First-principles data

At the HSE06 hybrid DFT level, Ac$_{2}$FeGaO$_{6}$ (space group C2/m, monoclinic) shows a maximum atomic magnetic moment μ$_{max}$ of 4.02 μB, a magnetisation μ$_{0M}$ of 0.00 T and an energy of the lowest non-ferromagnetic order relative to the ferromagnetic state of -24 meV per magnetic atom.

According to r2SCAN meta-GGA, the (110) surface of Ga2Ti2O7 (space group C2/c) (remark: perhaps lowered by a distortion) has a γ$_{surf}$ of 0.96 J m-2.

According to r2SCAN+rVV10, the (210) face of copper aluminum disulfide (CuAlS$_{2}$) (space group Pna2$_{1}$, orthorhombic) (remark: may be polar) has a γ$_{surf}$ of 0.82 J m-2.

At the r2SCAN+rVV10 level, N$_{4}$Na (space group I4$_{1}$/amd, tetragonal) shows a theoretical density of 1.87 g/cc, an E$_{compound}$ − E$_{competing}$ phases of 33 meV atom⁻¹, a cohesive energy of the solid of 4.18 eV per atom and a D(E$_{F}$) of 0.40 per eV per atom.

At the a search for surface states (r2SCAN) level, BaMgO$_{2}$ (space group P3$_{1}$21, trigonal) (remark: may differ on a face or cut of like energy) shows a calculated part of the energy gap E$_{g}$ taken up by surface states of 1.33 eV, a calculated energy by which filled surface states extend into the bandgap of 0.39 eV and a calculated energy depth to which empty surface states extend into the bandgap of 0.94 eV.

According to RPA, on RPBE's structures, a (0001)-oriented Ni$_{2}$Si$_{3}$ surface (space group P6$_{3}$/mmc, hexagonal) (sites: 2) has an E$_{ads}$(H) from the RPA of -0.22 eV, a CO adsorption energy E$_{ads}$ calculated within the random-phase approximation (RPA) of -0.07 eV and an E$_{ads}$(H) − E$_{ads}$(CO) (RPA) of -0.15 eV.

At the r2SCAN+rVV10 level, S$_{3}$TlYZn (space group Cmcm, orthorhombic) shows a net spin moment of 0.00 Bohr magnetons per atom.

According to HSE06 hybrid DFT, Y3Ta7O22 (space group P321) has an atomic volume of 13.1 A^3/atom.

According to r2SCAN meta-GGA, B$_{2}$Mn$_{2}$Pt (space group Cmmm, orthorhombic) (element: Pt) has a surface energy of the most stable facet and termination of 2.48 J m-2.

According to r2SCAN meta-GGA, B$_{6}$Hf$_{4}$NaSn$_{2}$ (space group P$\bar{3}$m1, trigonal) has a compression modulus of 136 GPa.

At the r2SCAN meta-GGA level, a (010)-oriented Ba$_{9}$K$_{2}$O$_{4}$Sn$_{3}$ surface (space group Cmmm, orthorhombic) (remark: on (010), N next to Ba and K, H to O) shows a r2SCAN final-state (FS) energy of NH$_{3}$ split into neighbouring adsorbates of -0.78 eV.

According to r2SCAN meta-GGA, Ni$_{15}$Sc$_{6}$Si$_{7}$ (space group R$\bar{3}$m, rhombohedral) has an elastic shear modulus of 87 GPa and an elastic modulus of 223 GPa.

According to r2SCAN meta-GGA, TiO2 (space group C2/m) has a stabilization energy due to electron self-trapping of 0.31 eV, a depth of the electron polaron state below the conduction band minimum of 0.91 eV and a Ti-site electron polaron level below the conduction band edge of 0.91 eV.

According to r2SCAN+rVV10, the (01-18) surface of Ca2N (space group R-3m) has a γ$_{surf}$ of 0.88 J m-2.

At the HSE06 hybrid DFT level, Au$_{3}$LaO$_{6}$ (space group P$\bar{3}$m1, trigonal) shows a calculated smallest valence-to-conduction band separation at the same k-point of 3.57 eV.

According to r2SCAN+rVV10, CsLi4AlAs2S (space group Ibam) has an elastic shear modulus of 26 GPa and an elastic modulus of 60 GPa.